First-principles data

1. monoclinic Ti$_{2}$Bi$_{2}$O$_{7}$ (No. 12), vanadium-on-titanium substitution: r²SCAN with HSE06 band edges unpaired electron number in the q = +1 state 0.00, unpaired electron number in the q = 0 state 1, unpaired electron number in the q = -1 state 2
2. half-Heusler RuTaSb, $\mathrm{N_{Sb}}$: r²SCAN with HSE06 band edges (remark: further charges may be stable) unpaired electron number in the q = +4 state 0.00, unpaired electron number in the q = +1 state 1, unpaired electron number in the q = 0 state 0.00, unpaired electron number in the q = -1 state 1, unpaired electron number in the q = -2 state 0.00, unpaired electron number in the q = -3 state 1
3. monoclinic MgSrBaSi$_{2}$O$_{7}$ (No. 4), $\mathrm{F_{O}}$, on the 2a site, fractional coordinates 0.24, 0.69, 0.13: r²SCAN with HSE06 band edges unpaired electron number in the q = +1 state 0.00, unpaired electron number in the q = 0 state 1, unpaired electron number in the q = -1 state 0.00
4. monoclinic ordered SiSe$_{0.5}$S$_{1.5}$ (No. 8), $\mathrm{V_{S}}$, on the 2a site, fractional coordinates 0.89, 0, 0.1: r²SCAN+rVV10 with HSE06 band edges unpaired electron number in the q = 0 state 0.00, unpaired electron number in the q = -1 state 1
5. monoclinic HfMg$_{2}$O$_{4}$ (No. 12), $\mathrm{V_{Mg}}$: r²SCAN with HSE06 band edges unpaired electron number in the q = -1 state 1, unpaired electron number in the q = -2 state 0.00
6. orthorhombic AlSiP$_{3}$ (No. 62), $\mathrm{Ge_{P}}$, 8d: 0.11, 0.06, 0.61: r²SCAN with HSE06 band edges unpaired electron number in the q = 0 state 1, unpaired electron number in the q = -1 state 0.00
7. orthorhombic Mo$_{3}$Lu$_{2}$O$_{12}$, $\mathrm{Ce_{Lu}}$: r²SCAN with HSE06 band edges unpaired electron number in the q = +1 state 0.00, unpaired electron number in the q = 0 state 1
8. polar orthorhombic HfO$_{2}$ (No. 29), $\mathrm{B_{Hf}}$: r²SCAN with HSE06 band edges unpaired electron number in the q = +3 state 0.00, unpaired electron number in the q = +2 state 1, unpaired electron number in the q = +1 state 0.00, unpaired electron number in the q = 0 state 1, unpaired electron number in the q = -1 state 0.00
9. rhombohedral TiBaO$_{3}$ (No. 160), $\mathrm{V_{Ba}}$: r²SCAN with HSE06 band edges unpaired electron number in the q = +2 state 0.00, unpaired electron number in the q = +1 state 1, unpaired electron number in the q = 0 state 0.00, unpaired electron number in the q = -2 state 0.00
10. KBi4F13 (I-4), O on F's site, site 2c at 0 0.5 0.25: r²SCAN with HSE06 band edges (remark: further charges may be stable) unpaired electron number in the q = +3 state 0.00, unpaired electron number in the q = +1 state 0.00, unpaired electron number in the q = 0 state 1, unpaired electron number in the q = -1 state 0.00
11. Zn2GeSiP4 (I-4), Si vacancy: r²SCAN with HSE06 band edges unpaired electron number in the q = +2 state 0.00, unpaired electron number in the q = +1 state 1, unpaired electron number in the q = 0 state 0.00, unpaired electron number in the q = -2 state 0.00, unpaired electron number in the q = -3 state 1
12. scheelite-type VYO$_{4}$ (No. 88), $\mathrm{Y_{V}}$: r²SCAN with HSE06 band edges (remark: further charges may be stable) unpaired electron number in the q = +2 state 0.00, unpaired electron number in the q = -1 state 1, unpaired electron number in the q = -2 state 0.00
13. Li2ZnSnSe4 (Pc), Al on Sn's site: r²SCAN with HSE06 band edges unpaired electron number in the q = +1 state 0.00, unpaired electron number in the q = 0 state 1, unpaired electron number in the q = -1 state 0.00
14. kyanite (Al2SiO5) (P-1), B on Si's site, site 2i at 0.21 0.7 0.07: r²SCAN with HSE06 band edges (remark: further charges may be stable) unpaired electron number in the q = 0 state 1, unpaired electron number in the q = -1 state 0.00
15. Sr3Al3Ge2SbO14 (P321), Si on Sb's site: r²SCAN with HSE06 band edges (remark: further charges may be stable) unpaired electron number in the q = 0 state 1, unpaired electron number in the q = -1 state 0.00
16. monoclinic Ag$_{3}$RbS$_{2}$ (No. 12), $\mathrm{N_{S}}$, 4i position, fractional coordinates 0.48, 0, 0.77: r²SCAN with HSE06 band edges unpaired electron number in the q = 0 state 1, unpaired electron number in the q = -1 state 0.00
17. α-InCuSe$_{2}$, $\mathrm{In_{i}}$: r²SCAN with HSE06 band edges (remark: further charges may be stable) unpaired electron number in the q = +2 state 1, unpaired electron number in the q = +1 state 0.00
18. tetragonal ordered Mg$_{0.5}$Cd$_{0.5}$SiP$_{2}$ (No. 82), $\mathrm{C_{P}}$: r²SCAN with HSE06 band edges (remark: further charges may be stable) unpaired electron number in the q = 0 state 1, unpaired electron number in the q = -1 state 0.00
19. reidite (ZrSiO$_{4}$), $\mathrm{Si_{Zr}}$: r²SCAN with HSE06 band edges unpaired electron number in the q = +3 state 1, unpaired electron number in the q = +2 state 0.00, unpaired electron number in the q = 0 state 0.00, unpaired electron number in the q = -1 state 1, unpaired electron number in the q = -2 state 0.00
20. Sr2YTaO6 (P21/c), Sr vacancy: r²SCAN with HSE06 band edges unpaired electron number in the q = +4 state 0.00, unpaired electron number in the q = +1 state 1, unpaired electron number in the q = 0 state 0.00, unpaired electron number in the q = -1 state 1, unpaired electron number in the q = -2 state 0.00
21. orthorhombic V$_{2}$O$_{5}$ (No. 62), $\mathrm{Mo_{V}}$, Wyckoff position 4c at (0.37, 0.25, 0.02): r²SCAN+rVV10 with HSE06 band edges unpaired electron number in the q = +1 state 0.00, unpaired electron number in the q = 0 state 1
22. chalcopyrite InAgS$_{2}$ (No. 122), $\mathrm{N_{S}}$: r²SCAN with HSE06 band edges unpaired electron number in the q = 0 state 1, unpaired electron number in the q = -1 state 0.00
23. MgNH (P6/m), Mn on Mg's site, site 6j at 0.07 0.43 0: r²SCAN with HSE06 band edges unpaired electron number in the q = +2 state 3, unpaired electron number in the q = +1 state 4, unpaired electron number in the q = 0 state 5
24. monoclinic Ho$_{3}$LiGe$_{2}$O$_{8}$F$_{2}$ (No. 15), $\mathrm{Al_{Ge}}$: r²SCAN with HSE06 band edges unpaired electron number in the q = 0 state 1, unpaired electron number in the q = -1 state 0.00
25. wurtzite-derived MgGeN$_{2}$, $\mathrm{C_{N}}$, on the 4a site, fractional coordinates 0.1, 0.14, 0.41: r²SCAN with HSE06 band edges unpaired electron number in the q = +1 state 2, unpaired electron number in the q = 0 state 1, unpaired electron number in the q = -1 state 0.00
26. MgCd4S5 (R3m), interstitial S: r²SCAN+rVV10 with HSE06 band edges unpaired electron number in the q = +1 state 1, unpaired electron number in the q = 0 state 0.00
27. AlN, $\mathrm{C_{N}}$: r²SCAN with HSE06 band edges unpaired electron number in the q = +3 state 0.00, unpaired electron number in the q = +1 state 2, unpaired electron number in the q = 0 state 1, unpaired electron number in the q = -1 state 0.00
28. orthorhombic BeZnTe$_{2}$ (No. 31), $\mathrm{Te_{i}}$: r²SCAN+rVV10 with HSE06 band edges unpaired electron number in the q = 0 state 0.00, unpaired electron number in the q = -1 state 1, unpaired electron number in the q = -2 state 0.00
29. Sr3P6O6N8 (P-3), interstitial O: r²SCAN with HSE06 band edges unpaired electron number in the q = +2 state 0.00, unpaired electron number in the q = +1 state 1, unpaired electron number in the q = -1 state 1, unpaired electron number in the q = -2 state 0.00
30. defect chalcopyrite Al$_{2}$HgSe$_{4}$, $\mathrm{V_{Al}}$, 2b position, fractional coordinates 0, 0, 0.5: r²SCAN with HSE06 band edges (remark: further charges may be stable) unpaired electron number in the q = +3 state 0.00, unpaired electron number in the q = +2 state 1, unpaired electron number in the q = +1 state 0.00, unpaired electron number in the q = -1 state 2, unpaired electron number in the q = -2 state 1, unpaired electron number in the q = -3 state 0.00
31. orthorhombic Hf$_{2}$CuLaN$_{4}$ (No. 63), $\mathrm{V_{Hf}}$: r²SCAN with HSE06 band edges unpaired electron number in the q = -2 state 0.00, unpaired electron number in the q = -3 state 1, unpaired electron number in the q = -4 state 0.00
32. orthorhombic TaTlS$_{3}$ (No. 62), $\mathrm{Tl_{S}}$, Wyckoff position 4c at (0.31, 0.25, 0.5): r²SCAN with HSE06 band edges (remark: further charges may be stable) unpaired electron number in the q = +3 state 0.00, unpaired electron number in the q = +2 state 1